- (100) BeAg2SnS4 surface [I-42m], 13.1 Å film: HISS (remark: doubtful: it includes the strain energy of another functional's geometry) surface energy 0.8 J/m2
- Sc6GeTe5 [C2/m], (010) surface, 6.1 Å film: HSEsol (remark: doubtful: it includes the strain energy of another functional's geometry) surface energy 0.7 J/m2
- Hg3Se2Te [Cc], (010) surface, 13.3 Å film: PET-OMAD-S+D3(BJ) (machine-learned potential) surface energy 0.4 J/m2
- (010) HfPdSi2 surface [Pmc2_1], 13.9 Å film: GGA-PBEsol surface energy 2.6 J/m2
- (110) Ru2RhAl3 surface [P4/mmm], 4.2 Å film: r²SCAN surface energy 2.5 J/m2
- (100) IrAgGe2 surface [Pmn2_1], 5.5 Å film: MACE-MPA-0 (machine-learned potential) surface energy 0.7 J/m2
- (10-10) YNiIn surface [P-62m], 12.7 Å film: PET-OMat-S (machine-learned potential) surface energy 1.2 J/m2
- (100) Na2ZnSiSe4 surface [I-4], 16.6 Å film: DFT-LDA (remark: doubtful: it includes the strain energy of another functional's geometry) surface energy 0.4 J/m2